First-principles data

monoclinic ZrO2, vacancy–vacancy defect pair (V_O–V_Zr), charge -1, spin 1/2, on the O site with 3 Zr at a mean 2.09 Å, about C1 symmetry, nucleus: Zr with 7 O at 2.02 to 2.29 Å, 2.15 Å from the atom with the most spin by r²SCAN on HSE06 geometries (remark: this charge is never the stable one) → ⁹¹Zr quadrupole coupling constant CQ -20.8 MHz, site spin magnetisation (Voronoi-cell integration) -0.013 electrons
HfZrO4 in Pc, missing Hf atom, polar orthorhombic phase, Hf and Zr in alternate (001) planes, charge -1, spin 1/2, about C1 symmetry, nucleus: Zr with 7 O at 1.98 to 2.29 Å, 4.63 Å from the atom with the most spin by PBEsol on HSE06 geometries (remark: the state is in doubt) → ⁹¹Zr quadrupole coupling constant CQ 27.1 MHz, site spin magnetisation (Voronoi-cell integration) 0.001 electrons
ZrSiO4 in I41/amd, vacancy of Zr, charge +1, spin 1/2, about C1 symmetry, nucleus: Zr with 8 O at 2.00 to 2.38 Å, 2.38 Å from the atom with the most spin by DD-PBE0 on HSE06 geometries (remark: the state is in doubt; the sign means little, as η is near 1) → ⁹¹Zr quadrupole coupling constant CQ -42.8 MHz